DFT results

r2SCAN+rVV10 gives ordered K0.5Na0.5ZnP (Pmma, no. 51) a wavenumber of the softest optical phonon of 63 cm-1, a highest phonon frequency at Γ with the non-analytical term correction of 389 cm-1 and a frequency ω for in-phase motion of sodium and its periodic copies of 121 cm-1.